Relaxed structures from a DFT study of N on C's site at the C core of the 30° Shockley partial in SiC (F-43m)

They can include metastable forms and reference structures, such as a clean host or a free molecule. Learned potentials proposed many of the starting structures, and made any amorphous part.

The defect in the dipole's cell (C287NSi288, net moment 0.9 μB), relaxed in r2SCAN:
576
Lattice="16.4965 -15.1155 0.7512 15.6266 15.1155 -0.6638 0 0 12.3218" pbc="T T T"
C 9.607 7.228 -0.274
Si 20.339 5.345 -0.168
C 20.321 7.227 -0.173
Si 11.403 7.853 -0.191
Si 22.091 7.859 -0.228
C 11.424 9.748 -0.17
C 16.852 2.197 -0.058
Si 13.271 2.824 -0.093
Si 18.615 2.829 -0.082
C 13.221 4.71 -0.145
C 18.571 4.714 -0.127
Si 15.002 5.336 -0.124
C 14.987 7.225 -0.134
Si 16.766 7.848 -0.13
C 16.773 9.741 -0.105
Si 13.218 10.369 -0.109
Si 18.549 10.356 -0.123
C 18.574 12.261 -0.071
Si 11.661 0.3 0.042
C 13.271 12.262 -0.038
Si 15.066 12.896 -0.019
C 9.958 -0.364 0.116
Si 9.991 -2.253 0.231
Si 20.632 -2.188 0.178
C 22.521 -5.334 0.317
C 24.323 -2.76 0.333
Si 8.254 -4.815 0.369
Si 24.314 -4.68 0.386
C 8.27 -2.99 0.365
C 6.461 -5.386 0.455
Si 4.704 -2.268 0.543
N 4.733 -0.345 0.648
Si 26.149 -2.173 0.652
Si 3.051 0.315 0.744
C 31.691 -0.323 0.844
Si 29.931 0.318 0.896
C 3.256 2.186 0.914
C 26.307 -0.285 0.954
Si 5.061 2.832 0.979
Si 26.524 2.895 1.137
C 5.1 4.713 1.06
C 26.545 4.767 1.169
Si 6.909 5.322 1.19
Si 8.71 7.873 1.241
C 7.339 -0.493 1.253
C 8.782 2.145 1.319
C 24.753 2.348 1.256
C 10.523 4.701 1.327
Si 22.993 5.388 1.286
C 22.982 7.258 1.295
Si 10.57 2.81 1.385
Si 21.27 2.844 1.399
C 15.902 4.71 1.424
C 21.235 4.73 1.363
Si 12.315 5.333 1.379
Si 17.676 5.336 1.414
C 12.304 7.225 1.363
C 17.657 7.224 1.405
Si 14.092 7.849 1.404
Si 19.431 7.847 1.378
C 14.106 9.742 1.431
C 19.429 9.734 1.399
Si 15.891 10.366 1.448
C 23.088 -0.309 1.489
Si 19.6 0.318 1.549
C 14.178 2.195 1.471
C 19.515 2.205 1.462
Si 15.951 2.823 1.471
C 15.936 12.259 1.508
Si 17.717 12.888 1.503
C 12.519 -0.326 1.618
C 17.844 -0.319 1.581
Si 8.995 0.273 1.573
Si 14.279 0.308 1.581
Si 24.728 0.528 1.591
C 14.406 -12.903 1.693
Si 16.187 -12.27 1.673
C 16.233 -10.383 1.733
Si 18.018 -9.754 1.745
Si 16.222 -4.719 1.74
C 16.173 -2.835 1.689
Si 12.612 -2.21 1.707
Si 17.943 -2.204 1.683
Si 12.691 -9.735 1.781
C 12.691 -7.856 1.799
C 18.034 -7.867 1.767
Si 14.466 -7.23 1.768
Si 19.821 -7.238 1.802
C 14.446 -5.348 1.755
C 19.812 -5.348 1.781
Si 10.891 -4.735 1.818
Si 21.599 -4.712 1.829
C 10.853 -2.853 1.782
C 21.558 -2.823 1.763
Si 7.361 -2.303 1.844
Si 23.334 -2.16 1.784
C 23.416 -7.887 1.919
Si 9.136 -7.247 1.898
C 9.123 -5.377 1.911
C 25.221 -5.331 1.963
Si 5.573 -4.766 2.007
C 5.582 -2.872 2.033
Si 27.026 -4.727 2.11
Si 5.817 0.287 2.136
C 27.067 -2.833 2.187
Si 28.883 -2.217 2.262
C 2.216 -0.331 2.268
Si 0.448 0.315 2.322
C 29.034 -0.322 2.414
Si 27.298 0.324 2.503
C 5.984 2.149 2.506
C 27.381 2.226 2.645
Si 25.66 5.387 2.732
Si 7.826 2.751 2.786
Si 23.89 2.948 2.824
C 7.811 4.664 2.765
C 23.876 4.802 2.815
Si 9.608 5.323 2.84
C 9.608 7.228 2.807
C 22.164 2.226 2.939
C 13.218 4.707 2.936
Si 20.341 5.348 2.911
C 14.987 7.223 2.946
C 20.323 7.232 2.907
Si 11.403 7.855 2.89
Si 22.092 7.869 2.851
C 11.421 9.752 2.911
Si 22.222 0.332 3.039
C 11.48 2.184 2.966
C 16.854 2.197 3.022
Si 13.265 2.819 2.99
Si 18.617 2.83 2.997
C 18.573 4.716 2.953
Si 15.001 5.334 2.957
Si 16.767 7.848 2.951
C 16.777 9.74 2.976
Si 13.215 10.37 2.973
Si 18.555 10.362 2.96
C 13.262 12.264 3.045
C 18.599 12.257 3.01
C 15.188 -0.321 3.126
C 20.486 -0.31 3.116
Si 11.584 0.303 3.133
Si 16.943 0.311 3.107
Si 15.057 12.895 3.065
C 17.067 -12.908 3.2
Si 18.859 -12.278 3.217
C 13.51 -2.841 3.246
C 18.854 -2.833 3.248
Si 15.271 -2.205 3.217
C 9.783 -0.343 3.213
Si 13.53 -12.264 3.253
C 13.568 -10.376 3.304
C 18.909 -10.391 3.282
Si 20.702 -9.759 3.342
Si 15.346 -9.747 3.282
C 15.355 -7.862 3.304
Si 17.136 -7.233 3.303
C 11.785 -5.357 3.343
C 17.121 -5.348 3.289
Si 13.553 -4.722 3.296
Si 18.902 -4.718 3.304
Si 9.945 -2.218 3.315
Si 20.628 -2.194 3.263
C 10.031 -7.864 3.411
C 20.722 -7.867 3.356
Si 11.803 -7.234 3.351
Si 22.517 -7.236 3.431
C 22.523 -5.33 3.397
C 24.332 -2.749 3.409
C 6.452 -5.366 3.533
Si 8.218 -4.735 3.454
Si 24.317 -4.676 3.466
C 8.175 -2.814 3.453
Si 4.76 -2.247 3.629
Si 26.179 -2.185 3.729
C 4.945 -0.351 3.692
Si 3.146 0.309 3.813
C 31.666 -0.324 3.926
C 26.423 -0.317 4.046
Si 29.911 0.318 3.985
Si 24.774 0.527 3.956
C 3.263 2.197 3.991
Si 5.071 2.816 4.056
C 5.105 4.708 4.132
Si 26.538 2.903 4.222
C 24.782 2.343 4.341
C 26.551 4.772 4.251
Si 6.91 5.322 4.268
Si 8.71 7.874 4.321
C 8.75 2.128 4.418
C 10.517 4.693 4.41
C 21.233 4.731 4.444
Si 22.991 5.392 4.373
C 12.302 7.222 4.443
C 22.98 7.261 4.375
C 14.18 2.194 4.549
C 19.511 2.205 4.543
Si 10.556 2.797 4.473
Si 15.952 2.823 4.55
Si 21.266 2.846 4.482
C 15.902 4.71 4.504
Si 12.312 5.329 4.46
Si 17.677 5.335 4.494
C 17.656 7.222 4.486
Si 14.091 7.847 4.483
Si 19.43 7.845 4.46
C 14.106 9.74 4.509
C 19.427 9.728 4.484
Si 15.891 10.365 4.526
C 23.198 -0.273 4.595
Si 14.283 0.308 4.643
Si 19.588 0.318 4.638
C 15.936 12.258 4.583
Si 17.719 12.893 4.571
C 12.528 -0.328 4.666
C 17.836 -0.319 4.666
C 14.399 -12.902 4.773
Si 16.182 -12.269 4.754
C 16.231 -10.382 4.812
Si 18.017 -9.751 4.824
C 18.034 -7.863 4.846
Si 14.467 -7.229 4.85
C 14.446 -5.347 4.838
Si 16.221 -4.719 4.822
C 10.853 -2.857 4.837
C 16.171 -2.835 4.772
C 21.574 -2.81 4.842
Si 12.611 -2.213 4.774
Si 17.941 -2.204 4.766
Si 8.932 0.263 4.824
Si 12.694 -9.733 4.862
C 12.692 -7.854 4.882
Si 19.823 -7.234 4.883
C 19.816 -5.343 4.862
Si 10.89 -4.737 4.885
Si 21.606 -4.704 4.909
Si 23.363 -2.141 4.872
C 23.417 -7.886 4.997
Si 9.135 -7.248 4.959
C 9.123 -5.38 4.956
C 25.219 -5.33 5.044
Si 5.57 -4.769 5.103
Si 7.337 -2.295 5.106
Si 27.024 -4.728 5.196
C 5.575 -2.898 5.151
C 27.062 -2.834 5.28
C 2.205 -0.325 5.32
Si 28.877 -2.21 5.35
Si 0.451 0.317 5.383
Si 5.726 0.299 5.371
C 29.011 -0.315 5.517
Si 27.252 0.337 5.603
C 5.956 2.179 5.606
C 7.338 -0.488 5.681
C 27.38 2.231 5.731
C 7.808 4.674 5.847
Si 25.656 5.389 5.812
Si 7.801 2.766 5.873
Si 23.895 2.907 5.893
C 23.88 4.781 5.89
Si 9.606 5.325 5.921
C 9.608 7.23 5.887
Si 22.09 7.86 5.933
C 11.498 2.185 6.045
C 22.161 2.227 6.014
C 13.222 4.711 6.016
C 18.571 4.714 6.034
Si 15.002 5.336 6.037
Si 20.339 5.345 5.992
C 14.986 7.224 6.027
C 20.321 7.226 5.988
Si 16.765 7.847 6.031
Si 11.404 7.854 5.97
C 11.424 9.749 5.991
Si 18.546 10.359 6.038
Si 22.256 0.343 6.102
C 16.852 2.196 6.103
Si 13.272 2.825 6.068
Si 18.615 2.829 6.079
C 16.771 9.736 6.056
Si 13.218 10.37 6.052
C 18.568 12.247 6.091
C 13.269 12.262 6.123
Si 15.065 12.897 6.142
C 15.172 -0.32 6.21
C 20.503 -0.304 6.18
Si 11.667 0.301 6.202
Si 16.934 0.31 6.19
C 17.065 -12.905 6.276
Si 13.529 -12.265 6.337
Si 18.858 -12.272 6.291
C 13.499 -2.836 6.328
C 18.858 -2.831 6.327
Si 15.265 -2.205 6.298
Si 20.632 -2.188 6.339
C 9.972 -0.363 6.276
C 13.569 -10.376 6.386
C 18.908 -10.385 6.36
Si 20.704 -9.764 6.417
Si 15.347 -9.748 6.364
C 15.357 -7.862 6.384
C 20.723 -7.87 6.435
Si 11.798 -7.23 6.433
Si 17.137 -7.233 6.384
C 11.776 -5.35 6.425
C 17.123 -5.348 6.369
Si 13.548 -4.719 6.377
Si 18.903 -4.717 6.385
Si 9.99 -2.251 6.392
C 10.022 -7.851 6.492
Si 22.517 -7.238 6.511
C 22.521 -5.333 6.477
Si 8.253 -4.814 6.529
Si 24.314 -4.68 6.547
C 8.271 -2.993 6.524
C 24.323 -2.759 6.493
C 6.461 -5.388 6.615
Si 4.703 -2.234 6.71
Si 26.149 -2.173 6.813
C 4.734 -0.336 6.819
Si 3.048 0.322 6.905
C 31.687 -0.322 7.004
C 26.309 -0.284 7.115
Si 29.93 0.318 7.057
C 3.237 2.211 7.076
Si 5.058 2.825 7.138
C 5.1 4.714 7.221
Si 26.524 2.895 7.297
C 26.546 4.767 7.33
C 7.367 -0.499 7.424
C 24.753 2.349 7.417
Si 6.908 5.323 7.35
Si 22.993 5.388 7.447
Si 8.71 7.874 7.401
C 8.784 2.147 7.479
Si 10.569 2.811 7.545
C 10.524 4.703 7.488
C 21.235 4.73 7.524
Si 12.315 5.333 7.54
C 12.304 7.226 7.524
C 22.982 7.259 7.457
Si 19.431 7.847 7.539
C 23.089 -0.309 7.65
C 14.178 2.195 7.632
C 19.515 2.205 7.623
Si 15.951 2.823 7.632
Si 21.27 2.844 7.56
C 15.902 4.71 7.585
Si 17.676 5.336 7.575
C 17.657 7.223 7.566
Si 14.092 7.849 7.564
C 14.106 9.742 7.592
C 19.429 9.731 7.56
Si 15.89 10.366 7.607
C 17.843 -0.319 7.743
Si 9.003 0.272 7.732
Si 14.28 0.308 7.743
Si 19.599 0.318 7.71
C 15.934 12.259 7.67
Si 17.716 12.892 7.655
Si 16.185 -12.27 7.833
C 16.173 -2.835 7.85
Si 17.943 -2.204 7.844
C 12.522 -0.325 7.781
Si 24.729 0.528 7.752
C 14.404 -12.902 7.853
C 16.233 -10.382 7.893
Si 18.018 -9.752 7.905
Si 12.691 -9.736 7.941
C 18.033 -7.865 7.928
Si 14.467 -7.23 7.928
C 14.446 -5.348 7.916
C 19.812 -5.348 7.943
Si 16.222 -4.72 7.901
C 10.853 -2.852 7.944
C 21.558 -2.823 7.924
Si 12.611 -2.21 7.869
Si 23.335 -2.159 7.945
C 12.691 -7.856 7.96
Si 19.822 -7.237 7.963
Si 10.89 -4.734 7.979
Si 21.6 -4.712 7.99
Si 7.36 -2.301 8.003
C 23.416 -7.885 8.08
Si 9.136 -7.246 8.059
C 9.123 -5.377 8.073
C 25.221 -5.33 8.124
Si 5.574 -4.764 8.17
C 5.588 -2.889 8.2
Si 27.026 -4.727 8.271
C 27.068 -2.833 8.348
Si 5.802 0.28 8.275
Si 28.884 -2.216 8.423
C 2.191 -0.327 8.438
Si 0.442 0.317 8.486
C 29.036 -0.321 8.577
Si 27.299 0.325 8.665
C 5.987 2.153 8.671
C 27.381 2.226 8.807
Si 7.818 2.751 8.941
C 7.813 4.665 8.925
Si 25.661 5.387 8.893
Si 23.89 2.948 8.985
C 23.876 4.802 8.976
Si 9.607 5.323 9
C 9.608 7.229 8.968
Si 22.093 7.868 9.014
C 11.48 2.184 9.127
C 22.164 2.226 9.1
C 13.218 4.707 9.097
C 18.573 4.716 9.114
Si 15.001 5.334 9.118
Si 20.341 5.348 9.072
C 14.987 7.224 9.107
C 20.323 7.232 9.068
Si 16.767 7.848 9.111
Si 11.403 7.855 9.051
C 16.777 9.74 9.136
C 11.422 9.752 9.072
Si 13.215 10.371 9.134
Si 18.555 10.362 9.115
Si 22.222 0.332 9.2
C 16.854 2.197 9.183
Si 13.265 2.819 9.151
Si 18.617 2.83 9.158
C 13.262 12.264 9.207
C 18.599 12.258 9.168
Si 15.057 12.896 9.224
C 15.189 -0.321 9.288
C 20.486 -0.31 9.277
Si 11.585 0.304 9.295
Si 16.943 0.311 9.269
C 17.061 -12.904 9.362
Si 13.53 -12.264 9.414
Si 18.853 -12.27 9.371
C 18.907 -10.384 9.446
Si 15.347 -9.748 9.443
C 13.51 -2.841 9.408
C 18.854 -2.833 9.409
Si 15.272 -2.206 9.378
Si 20.628 -2.194 9.424
C 9.786 -0.343 9.377
C 13.569 -10.376 9.466
Si 20.703 -9.761 9.501
C 15.356 -7.862 9.465
C 20.723 -7.867 9.518
Si 11.803 -7.234 9.512
Si 17.136 -7.233 9.465
C 11.785 -5.357 9.504
C 17.121 -5.349 9.45
Si 13.553 -4.722 9.457
Si 18.902 -4.718 9.465
Si 9.946 -2.218 9.477
C 10.031 -7.864 9.572
Si 22.517 -7.236 9.592
C 22.523 -5.33 9.558
Si 8.218 -4.735 9.616
Si 24.317 -4.676 9.627
C 8.176 -2.814 9.617
C 24.333 -2.749 9.57
C 6.453 -5.367 9.698
Si 4.761 -2.246 9.779
Si 26.179 -2.185 9.891
C 4.938 -0.351 9.892
Si 3.142 0.31 9.959
C 31.667 -0.323 10.095
Si 24.775 0.527 10.117
C 3.259 2.198 10.146
C 26.423 -0.317 10.207
Si 29.911 0.318 10.15
Si 5.068 2.812 10.207
C 5.107 4.704 10.296
Si 26.538 2.903 10.383
C 26.551 4.772 10.412
Si 6.91 5.32 10.426
C 24.783 2.342 10.502
Si 22.991 5.391 10.534
C 22.981 7.26 10.537
Si 8.71 7.873 10.481
C 8.744 2.126 10.58
Si 10.554 2.796 10.633
Si 21.266 2.845 10.643
C 10.515 4.692 10.571
C 21.233 4.731 10.605
Si 12.311 5.328 10.621
C 12.302 7.222 10.604
C 17.656 7.223 10.647
Si 14.091 7.847 10.644
Si 19.43 7.845 10.62
C 19.426 9.73 10.644
C 14.18 2.194 10.71
C 19.511 2.205 10.704
Si 15.952 2.822 10.711
C 15.902 4.71 10.665
Si 17.677 5.335 10.655
C 14.107 9.741 10.67
Si 15.892 10.366 10.685
C 15.939 12.26 10.744
Si 17.72 12.891 10.722
C 12.526 -0.328 10.83
C 17.836 -0.319 10.827
C 23.198 -0.273 10.756
Si 14.283 0.307 10.806
Si 19.588 0.318 10.799
C 14.399 -12.902 10.936
Si 16.181 -12.269 10.914
C 16.171 -2.835 10.933
Si 12.612 -2.213 10.936
Si 17.941 -2.204 10.927
C 16.231 -10.382 10.975
Si 18.017 -9.751 10.986
Si 12.694 -9.733 11.023
C 12.693 -7.854 11.043
C 18.034 -7.864 11.009
Si 14.467 -7.229 11.011
Si 19.823 -7.234 11.044
C 14.447 -5.347 10.999
C 19.816 -5.343 11.023
Si 10.891 -4.737 11.046
Si 16.222 -4.719 10.983
C 10.854 -2.857 10.999
C 21.574 -2.81 11.003
Si 23.363 -2.142 11.033
Si 8.93 0.265 10.98
Si 9.136 -7.249 11.12
C 9.124 -5.38 11.119
Si 21.606 -4.705 11.07
C 23.417 -7.887 11.159
C 25.219 -5.33 11.205
Si 5.57 -4.773 11.264
C 5.571 -2.887 11.315
Si 7.341 -2.3 11.264
Si 27.024 -4.728 11.357
C 27.062 -2.834 11.442
Si 28.877 -2.21 11.512
C 2.23 -0.326 11.492
Si 0.456 0.316 11.549
Si 5.731 0.296 11.511
C 29.011 -0.315 11.68
Si 27.252 0.337 11.765
C 5.94 2.157 11.778
C 7.318 -0.495 11.855
C 27.38 2.231 11.893
Si 7.802 2.76 12.038
C 7.803 4.668 12.008
Si 25.656 5.389 11.973
Si 23.895 2.906 12.054
C 23.88 4.78 12.051
Si 9.605 5.323 12.082
C 11.495 2.184 12.205
C 22.161 2.227 12.175
C 20.503 -0.304 12.341
Si 22.256 0.343 12.263
C 17.07 -12.907 12.438
Si 18.862 -12.277 12.445
C 15.172 -0.321 12.371
Si 16.934 0.31 12.351
Si 13.529 -12.265 12.498
C 13.569 -10.376 12.547
C 18.911 -10.391 12.524
Si 15.346 -9.748 12.525
C 15.357 -7.862 12.546
Si 17.137 -7.233 12.546
C 17.123 -5.348 12.53
Si 13.548 -4.719 12.538
Si 18.903 -4.717 12.545
C 13.5 -2.837 12.489
C 18.858 -2.831 12.488
Si 15.265 -2.205 12.459
Si 20.705 -9.764 12.577
C 20.723 -7.871 12.596
Si 11.799 -7.23 12.593
C 11.776 -5.351 12.586
C 10.023 -7.851 12.653
Si 22.517 -7.239 12.671
